The reaction [C2H2N3]* + HfCp(NMe2)3 → NMe2* + [C2H2N3]Hf(C5H5)(NMe2)2* (HfCp(NMe2)3 = (cyclopentadienyl)tris(dimethylamido)hafnium) at a full inhibitor layer of 1,2,4-triazole (bound by triazole + OH* → C2H2N3* + H2O; 4.2 per nm²), less one molecule per cell, on amorphous HfO2 with 6.7 OH per nm² (1.19 nm² cell) was studied in HSE06-D3(BJ)//r2SCAN+rVV10 (remark: not checked against measurements; an unconfirmed saddle; one patch of a glass that a learned potential made), where its apparent activation energy relative to the separated reactants equals 0.31 eV and its activation barrier from the adsorbed state equals 1.44 eV. Within rev-vdW-DF2//r2SCAN+rVV10, dimethylbis(methylcyclopentadienyl)hafnium adsorbed on clean TiN(100) (supercell area of 1.78 nm²) (remark: not checked against measurements) is found to have a molecular adsorption energy (negative if bound) of -0.98 eV. Within rev-vdW-DF2//r2SCAN+rVV10, the reaction Ru(CO)3(tmm·H)* + H2 → RuH(CO)3(tmm·H)* + H* (with that H on an atom that held the fragment) on amorphous WO3 with 4.1 OH per nm² (a model of tungsten's native oxide), carrying the product of O-H* + Ru(tmm)(CO)3 → O-Ru(CO)3(tmm·H)* (supercell area of 1.46 nm²) (remark: not checked against measurements; a product has no bond to the surface, and might desorb; one patch of a glass that a learned potential made; other bonds change too) is found to have an annealed-surface reaction energy, separated reactants to adsorbed products of -0.21 eV. Within transition-state theory on r2SCAN+rVV10, H2 adsorbed on a full inhibitor layer of trimethylamine (bound by NMe3 → C3H8N* + ½ H2; 3.3 per nm²) on bare Mo(110) (1.54 nm² cell, gas at 10 Pa) (remark: this method missed its lab check on layers' densities and losses) is found to have a log10 of the equilibrium site occupancy (fraction of sites) by the intact molecule at 250 °C, neglecting reactions of -7.6. Within rev-vdW-DF2//r2SCAN+rVV10, the reaction C4H10O3P* + H2O → BuPO3H2 + OH* at a full inhibitor layer of butylphosphonic acid (bound by BuPO3H2 → PC4H10O3* + ½ H2; 4.8 per nm²) on bare Pt(111) surface (supercell area of 1.67 nm²) (remark: r2SCAN+rVV10 missed its lab check on layers' densities and losses; a higher saddle may lie on the way) is found to have an activation barrier from the adsorbed state of 1.56 eV and an apparent activation energy relative to the separated reactants of 1.25 eV. A full inhibitor layer of dichlorodimethylsilane (bound by SiMe2Cl2 → SiC2H6Cl* + Cl*) on bare Cu(111) surface (1.48 nm² supercell, coverage of 2.0 molecules/nm²) was studied in r2SCAN+rVV10 (remark: this layer may not form), where its diameter of the largest gap after removing the most weakly bound molecule equals 6.6 Å, its fractional surface coverage by the molecules' van der Waals spheres equals 0.86, its largest pinhole diameter equals 1.3 Å and its mean vertical distance from the surface to the molecules' topmost atoms equals 4.1 Å. The reaction Mo(CO)5* + H2 → Mo(CO)5(H2) (which leaves the surface) on wurtzite CoO(0001) with 5.7 bridging OH per nm² (a model of cobalt's native oxide), carrying the product of Mo(CO)6 → Mo(CO)5* + CO (1.40 nm² cell) was studied in HSE06-D3(BJ)//r2SCAN+rVV10 (remark: not checked against measurements), where its activation barrier from the adsorbed state equals 0.81 eV, its apparent activation energy relative to the separated reactants equals 0.67 eV, its reaction energy from the separated reactants to the adsorbed products equals 0.30 eV, its reaction energy between isolated reactants and isolated products equals 0.90 eV and its desorption energy of the gaseous by-product equals 0.60 eV. Within transition-state theory on rev-vdW-DF2//r2SCAN+rVV10, (cyclopentadienyl)tris(dimethylamido)hafnium adsorbed on a-InGaZnO4 with a surface OH coverage of 6.9 per nm² (1.16 nm² slab cell, gas phase at 10 Pa) (remark: not checked against measurements; one patch of a glass that a learned potential made; the slab has a lower form) is found to have a log10 of the equilibrium site occupancy (fraction of sites) by the intact molecule at 250 °C, neglecting reactions of -0.1. The reaction AlH3(NMe3) → AlH3* + NMe3 (AlH3(NMe3) = trihydrido(trimethylamine)aluminium) at a full inhibitor layer of (dimethylamino)trimethylsilane (bound by SiMe3(NMe2) + H* → SiC3H9* + C2H7N; 2.8 per nm²), less one molecule per cell, on a-SiO2 with a surface OH coverage of 4.1 per nm² (1.45 nm² slab cell, gas phase at 10 Pa) was studied in transition-state theory on ωB97M-V//r2SCAN+rVV10 (remark: not checked against measurements; from a constrained structure, not a true saddle; one patch of a glass that a learned potential made; the products lie above the transition state; the slab has a lower form; with estimated vibrations), where its log10(r_net / s⁻¹) per site at 150 °C, competing reactions neglected equals -1.6, its log10(r_net / s⁻¹) per site at 250 °C, competing reactions neglected equals -0.6 and its log10(r_net / s⁻¹) per site at 350 °C, competing reactions neglected equals 0.1. H2 adsorbed on β-Si3N4(0001) with 6.0 OH and 6.0 NH per nm², carrying the product of Ru(chd)(CO)3 → Ru(chd)(CO)2* + CO (1.50 nm² slab cell, gas phase at 10 Pa) was studied in transition-state theory on optB88-vdW//r2SCAN+rVV10 (remark: not checked against measurements; the reference surface relaxed to a lower form; the slab has a lower form), where its log10 of the equilibrium site occupancy (fraction of sites) by the intact molecule at 250 °C, neglecting reactions equals -7.7. The reaction MoCl5 → MoCl4* + Cl* at a full inhibitor layer of benzoic acid (bound by PhCOOH + OH* → C7H5O2* + H2O; 4.5 per nm²) on a-Al2O3 with a surface OH coverage of 7.2 per nm² (supercell area of 1.11 nm²) was studied in optB88-vdW//r2SCAN+rVV10 (remark: not checked against measurements; from a constrained structure, not a true saddle; one patch of a glass that a learned potential made; the slab has a lower form), where its apparent activation energy relative to the separated reactants equals 4.23 eV, its activation barrier from the adsorbed state equals 4.92 eV and its increase in TS energy caused by the inhibitor, relative to the uninhibited surface, each at its best site equals 5.81 eV. The reaction AlEt3 → AlEt2* + Et* (AlEt3 = triethylaluminium) at a full inhibitor layer of butanethiol (bound by BuSH → C4H9S* + ½ H2; 6.1 per nm²) on bare W(110) (1.48 nm² cell, gas at 10 Pa) was studied in transition-state theory on rev-vdW-DF2//r2SCAN+rVV10 (remark: not checked against measurements; from a constrained structure, not a true saddle; the final products' energy is unknown; with estimated vibrations), where its log10(r_net / s⁻¹) per site at 150 °C, competing reactions neglected equals -58.2, its log10(r_net / s⁻¹) per site at 250 °C, competing reactions neglected equals -47.7 and its log10(r_net / s⁻¹) per site at 350 °C, competing reactions neglected equals -40.6. Within r2SCAN+rVV10, the reaction Si(NCO)4 → Si(NCO)3* + NCO* on bare Ru(0001) surface (supercell area of 1.01 nm²) (remark: not checked against measurements) is found to have an annealed-surface reaction energy, separated reactants to adsorbed products of -2.53 eV. Within transition-state theory on r2SCAN+rVV10, tetrakis(ethylmethylamido)hafnium adsorbed on disordered RuO2 layer on Ru(0001), with 3.8 OH per nm² (a model of ruthenium's native oxide) (supercell area of 1.57 nm²) (remark: not checked against measurements; a lower, reacted state exists; includes a change of the surface's moments; includes a rearrangement of the surface; one patch of a glass that a learned potential made) is found to have an Arrhenius desorption activation energy of the intact molecule at 250 °C of 2.96 eV, a log10 A (s⁻¹), molecular desorption, 250 °C of 22.2, a log10[k_des,mol (s⁻¹)] at 150 °C of -13.0, a log10[k_des,mol (s⁻¹)] at 250 °C of -6.3, a log10[k_des,mol (s⁻¹)] at 350 °C of -1.7 and a log10[k_des,mol (s⁻¹)] at 450 °C of 1.6. The reaction O-H* + MoCp2H2 → O-MoH2(C5H5)* + CpH (MoCp2H2 = bis(cyclopentadienyl)dihydridomolybdenum) on a-Ta2O5 with a surface OH coverage of 4.7 per nm² (supercell area of 1.27 nm²) was studied in optB88-vdW//r2SCAN+rVV10 (remark: not checked against measurements; one patch of a glass that a learned potential made; the slab has a lower form), where its reaction energy from the separated reactants to the adsorbed products equals -0.49 eV, its reaction energy between isolated reactants and isolated products equals 0.81 eV, its overall reaction energy, separated reactants to separated products (annealed surface) equals 0.70 eV and its desorption energy of the gaseous by-product equals 1.30 eV. H2 adsorbed on amorphous TiO2 with 4.1 OH/nm² after O-H* + Ru(cymene)(chd) → O-Ru(cymene)(chd·H)* (supercell area of 1.46 nm²) was studied in r2SCAN+rVV10 (remark: one patch of a glass that a learned potential made), where its shortest distance from the molecule's H to the surface's O equals 2.59 Å and its total Bader charge of the adsorbed molecule equals 0.00 e. The reaction Ru(EtCp)2 → Ru(EtCp)* + EtCp* (Ru(EtCp)2 = bis(ethylcyclopentadienyl)ruthenium) at a full inhibitor layer of trimethoxy(propyl)silane (bound by Si(nPr)(OMe)3 → SiC6H15O3* + ½ H2; 1.4 per nm²) on bare Co(0001) surface (1.47 nm² slab cell, gas phase at 10 Pa) was studied in transition-state theory on optB88-vdW//r2SCAN+rVV10 (remark: not checked against measurements; from a constrained structure, not a true saddle; with estimated vibrations), where its log10 of the forward rate constant from the adsorbed state (s⁻¹) at 250 °C equals 2.4. The reaction MoO2Cl2 → MoOCl2* + O* at a full inhibitor layer of butanethiol (bound by BuSH → C4H9S* + ½ H2; 7.0 per nm²), less one molecule per cell, on bare Rh(111) surface (0.99 nm² slab cell, gas phase at 10 Pa) was studied in transition-state theory on optB88-vdW//r2SCAN+rVV10 (remark: not checked against measurements; an unconfirmed saddle; its electronic state is in doubt; r2SCAN+rVV10's magnetism here may be an artefact; the product can fall back, so it assumes a further step that takes 1 s; the reference layer relaxed to a lower form; with estimated vibrations), where its log10(r_net / s⁻¹) per site at 250 °C, competing reactions neglected equals -23.3, its log10(r_net / s⁻¹) per site at 400 °C, competing reactions neglected equals -21.0 and its log10(r_net / s⁻¹) per site at 550 °C, competing reactions neglected equals -19.6. Within transition-state theory on rev-vdW-DF2//r2SCAN+rVV10, the reaction Hf(NMe2)4 → C8H23HfN4* + H* (by C-H scission; Hf(NMe2)4 = tetrakis(dimethylamido)hafnium) at a full inhibitor layer of (dimethylamino)trimethylsilane (bound by SiMe3(NMe2) → SiC4H12N* + CH3*; 1.1 per nm²) on bare WC(0001), ending in W (0.88 nm² cell, gas at 10 Pa) (remark: not checked against measurements; from a constrained structure, not a true saddle; other bonds change too; with estimated vibrations) is found to have a lg(k_rev/s⁻¹), T = 250 °C of 4.5. The reaction Ru(EtCp)2 → C14H17Ru* + H* (by C-H scission; Ru(EtCp)2 = bis(ethylcyclopentadienyl)ruthenium) at a full inhibitor layer of ethanol (bound by EtOH + OH* → C2H5O* + H2O; 3.4 per nm²), less one molecule per cell, on amorphous MoO3 with 4.1 OH/nm² (model of the native oxide on Mo) (supercell area of 1.46 nm²) was studied in rev-vdW-DF2//r2SCAN+rVV10 (remark: not checked against measurements; from a constrained structure, not a true saddle; its electronic state is in doubt; one patch of a glass that a learned potential made; the adsorbed precursor is ionized, so this holds only at about one per cell), where its activation barrier from the adsorbed state equals 1.24 eV.